Computed values

one Rh atom on free-standing graphene with a divacancy rebuilt as three pentagons and three heptagons, where it lands / r2SCAN+rVV10 (remark: the spin state depends on the k-mesh) / Hirshfeld magnetic moment of Rh: 0.46 Bohr magnetons / net spin magnetization: 1 Bohr magnetons
breakup of free GaH2(OH)⁺ into the OH⁺ fragment ion and its neutral partner GaH2 / ωB97M-V//ωB97X-D3(BJ) (remark: not checked against measurements) / dissociation energy (T = 0 K): 7.10 eV